## amorphous In-Ga oxide (In:Ga = 1:1), nearest metal to an H on metal at an O vacancy holding two H (charge +2)
LAK ΔSCF on r²SCAN geometries results
remark: not checked against measurements; a learned potential made the glass; some sites aren't minima in HSE06
intersite spread in the chemical shift of the Ga 2p photoelectron binding energy (1σ, restricted to the 7 sites where that atom is Ga): 0.28 eV

## amorphous In-Ga-O with In:Ga = 3:1, nearest metal to an H on metal at an O vacancy holding two H (charge +2)
r²SCAN ΔSCF results
remark: not checked against measurements; a learned potential made the glass; some sites include a lasting rearrangement of the glass
intersite spread in the chemical shift of the Ga 2p photoelectron binding energy (1σ, restricted to the 5 sites where that atom is Ga): 0.27 eV

## amorphous In-Ga-O with In:Ga = 1:5, nearest metal to an H on metal at an O vacancy holding two H (charge +2)
LAK ΔSCF on r²SCAN geometries results
remark: not checked against measurements; a learned potential made the glass; some sites include a lasting rearrangement of the glass
intersite spread in the chemical shift of the Ga 2p photoelectron binding energy (1σ, restricted to the 9 sites where that atom is Ga): 0.24 eV

## amorphous In-Ga-O with In:Ga = 1:2, metal atom (of those within 4 Å) whose 1s level changes most at an O vacancy (charge +2)
HSE06 ΔSCF on r²SCAN geometries results
remark: not checked against measurements; a learned potential made the glass; some sites include a lasting rearrangement of the glass
intersite spread in the chemical shift of the Ga 2p photoelectron binding energy (1σ, restricted to the 21 sites where that atom is Ga): 0.41 eV
intersite spread in the chemical shift of the In 3d photoelectron binding energy (1σ, restricted to the 16 sites where that atom is In): 0.31 eV

## amorphous multicomponent oxide with In, Ga and Zn cations in a mole ratio of 1:4:1, metal with a share of the trapped electrons at interstitial H (charge -1; with two electrons trapped on metals)
HSE06 ΔSCF on r²SCAN geometries results
remark: not checked against measurements; a learned potential made the glass; some sites may ionize in a larger cell; most sites include a lasting rearrangement of the glass; most sites are probably less stable than at charge +1
intersite spread in the chemical shift of the Ga 2p photoelectron binding energy (1σ, restricted to the 17 sites where that atom is Ga): 0.35 eV

## amorphous Ga-Zn-O with Ga:Zn = 5:1, metal atom (of those within 4 Å) whose 1s level changes most at interstitial H (charge +1)
HSE06 ΔSCF on r²SCAN geometries results
remark: not checked against measurements; a learned potential made the glass; some sites include a lasting rearrangement of the glass
intersite spread in the chemical shift of the Ga 2p photoelectron binding energy (1σ, restricted to the 22 sites where that atom is Ga): 0.28 eV
intersite spread in the chemical shift of the Zn 2p photoelectron binding energy (1σ, restricted to the 11 sites where that atom is Zn): 0.55 eV

## amorphous multicomponent oxide with In, Ga and Zn cations in a mole ratio of 1:1:4, nearest metal to an H on metal at an O vacancy holding one H (charge -1; with two electrons trapped on metals)
r²SCAN ΔSCF results
remark: not checked against measurements; a learned potential made the glass; most sites may ionize in a larger cell; some sites include a lasting rearrangement of the glass; most sites are probably less stable than at charge +1
intersite spread in the chemical shift of the Ga 2p photoelectron binding energy (1σ, restricted to the 5 sites where that atom is Ga): 0.22 eV
intersite spread in the chemical shift of the Zn 2p photoelectron binding energy (1σ, restricted to the 16 sites where that atom is Zn): 0.26 eV

## amorphous multicomponent oxide with In, Ga and Zn cations in a mole ratio of 1:1:2, nearest metal to an H on metal at an O vacancy holding one H (charge -1; with two electrons trapped on metals)
r²SCAN ΔSCF results
remark: not checked against measurements; a learned potential made the glass; most sites may ionize in a larger cell; some sites include a lasting rearrangement of the glass; most sites are probably less stable than at charge +1
intersite spread in the chemical shift of the Ga 2p photoelectron binding energy (1σ, restricted to the 10 sites where that atom is Ga): 0.24 eV